Calculated properties

When a neutral La-on-Pt antisite (4-fold site) in La2Pt3InGe4 (space group P-4m2) (30-atom cell, from the pure elements) is calculated with hybrid DFT (HSE06) (remark: doubtful: it includes the strain energy of another functional's geometry), the E_f is 2.44 eV.
We ran DFT (PBEsol) on the neutral C vacancy in Zr2CS MAX phase (pure-element reservoirs, 32-atom supercell) and found that its E_f is 3.07 eV.
When the neutral Pt vacancy (next to 5 Cu, 1 Ni and 6 Pt) in Pt3NiCu4 (space group Amm2) (pure-element reservoirs, 32-atom supercell) is calculated with DFT (r2SCAN), the E_f is 1.34 eV.
When a neutral Zn vacancy (site 4 of 4) in Mg4Zn4S7Se (space group Pm) (32-atom cell, from the pure elements) is calculated with DFT (PBEsol) (remark: doubtful), the E_f is 4.13 eV.
When the neutral La vacancy in La2Cr2C3 (space group C2/m) (pure-element reservoirs, 28-atom supercell) is calculated with hybrid DFT (HSE06) (remark: doubtful: it includes the strain energy of another functional's geometry), the E_f is 2.23 eV.
When the neutral O vacancy (4-fold site) in BaSrAl4O8 (space group P-31m) (pure-element reservoirs, 42-atom supercell) is calculated with hybrid DFT (HSE06), the E_f is 6.40 eV.
When a neutral Au antisite on the Pd site (site 1 of 3) in Pd5AuIn6 (space group P2/m) (pure-element reservoirs, 24-atom supercell) is calculated with hybrid DFT (HSE06) (remark: doubtful: it includes the strain energy of another functional's geometry), the E_f is 1.29 eV.
We ran DFT (r2SCAN) on the neutral Sc vacancy in Sc4Os7Ge6 (space group Im-3m) (pure-element reservoirs, 34-atom supercell) and found that its E_f is 4.44 eV.